We ran r²SCAN on Cu₅Pt₅Y₂ (space group #47) and found that its distance between nearest copper atoms is 2.52 Å, its closest Pt–Cu contact distance is 2.59 Å and its closest Y–Pt contact distance is 2.90 Å.
We ran r²SCAN on Ca2Pt4ZnGa3 (space group P-4m2) and found that its closest Pt–Ga contact distance is 2.48 Å, its closest Pt–Zn contact distance is 2.56 Å and its closest Ca–Pt contact distance is 3.14 Å.
When Ir₁₂RhCo₃ (space group #123) is calculated with r²SCAN, the closest Co–Ir contact distance is 2.67 Å, the distance between nearest iridium atoms is 2.68 Å and the closest Rh–Ir contact distance is 2.68 Å.
We ran r²SCAN on InBa₄Si (space group #2) and found that its distance between nearest silicon atoms is 2.48 Å, its closest Ba–Si contact distance is 3.36 Å and its closest Ba–In contact distance is 3.66 Å.
We ran r²SCAN on Pt₄YLa (space group #216) and found that its distance between nearest platinum atoms is 2.73 Å, its closest La–Pt contact distance is 3.21 Å and its closest Y–Pt contact distance is 3.21 Å.
We ran r2SCAN+rVV10 on CsSeS₂ (space group #15) and found that its closest Se–S contact distance is 2.15 Å and its closest Cs–S contact distance is 3.49 Å.
When SrSb2Se4 (space group Cmcm) is calculated with r2SCAN+rVV10, the closest Sb–Se contact distance is 2.76 Å and the closest Sr–Se contact distance is 3.02 Å.
We ran r²SCAN on InSc₂Na₃Se₆ (space group #12) and found that its closest Sc–Se contact distance is 2.73 Å, its closest In–Se contact distance is 2.77 Å and its closest Na–Se contact distance is 2.97 Å.
When Ta₂DyRb₃O₈ (space group #164) is calculated with r²SCAN, the closest Ta–O contact distance is 1.80 Å, the closest Dy–O contact distance is 2.27 Å and the closest Rb–O contact distance is 2.64 Å.
We ran r²SCAN on Rh₃Mg₇ (space group #12) and found that its closest Mg–Rh contact distance is 2.59 Å.
We ran r2SCAN+rVV10 on AgTe2 (space group Pnnm) and found that its distance between nearest tellurium atoms is 2.71 Å and its closest Ag–Te contact distance is 2.91 Å.
When Pt₃Pd₃B₂ (space group #63) is calculated with r²SCAN, the closest Pd–B contact distance is 2.09 Å and the closest Pt–B contact distance is 2.12 Å.
We ran r2SCAN+rVV10 on C₆H₈N₂O₂ (space group #2) and found that its closest H–N contact distance is 1.03 Å, its closest C–H contact distance is 1.08 Å, its closest C–O contact distance is 1.23 Å and its distance between nearest carbon atoms is 1.35 Å.
We ran r2SCAN+U on cupric fluoride (CuF₂) (space group #61) and found that its closest Cu–F contact distance is 1.91 Å.
When Fe₅VTa₆ (space group #65) is calculated with r²SCAN, the closest Ta–Fe contact distance is 2.63 Å and the closest Ta–V contact distance is 2.68 Å.
When Fe₄YLa (space group #216) is calculated with r²SCAN, the distance between nearest iron atoms is 2.63 Å, the closest La–Fe contact distance is 3.09 Å and the closest Y–Fe contact distance is 3.09 Å.
When IrSrBa₁₄ (space group #44) is calculated with r²SCAN, the closest Ba–Ir contact distance is 3.06 Å, the distance between nearest barium atoms is 3.85 Å and the closest Ba–Sr contact distance is 4.21 Å.
When Ni2CoGa (space group C2/m) is calculated with r²SCAN, the distance between nearest cobalt atoms is 2.42 Å, the closest Ni–Ga contact distance is 2.47 Å and the distance between nearest nickel atoms is 2.49 Å.
When Cs5AlH8 (space group I-4) is calculated with r2SCAN+rVV10, the closest Al–H contact distance is 1.63 Å and the closest Cs–H contact distance is 2.94 Å.
We ran r2SCAN+rVV10 on ScPSe₄ (space group #2) and found that its closest P–Se contact distance is 2.17 Å and its closest Sc–Se contact distance is 2.67 Å.
We ran r²SCAN on ScCeBa₂O₆ (space group #87) and found that its closest Sc–O contact distance is 2.10 Å, its closest Ce–O contact distance is 2.21 Å and its closest Ba–O contact distance is 2.82 Å.
We ran r²SCAN on Ni6RhPt5 (space group Immm) and found that its closest Ni–Pt contact distance is 2.59 Å and its closest Ni–Rh contact distance is 2.60 Å.
When AlK₂HF₄ (space group #123) is calculated with r²SCAN, the closest Al–H contact distance is 1.75 Å, the closest Al–F contact distance is 1.79 Å and the closest K–F contact distance is 2.76 Å.
We ran r²SCAN on Ga₂RhRuY (space group #119) and found that its closest Rh–Ga contact distance is 2.43 Å, its closest Ru–Ga contact distance is 2.43 Å and its closest Y–Ru contact distance is 3.21 Å.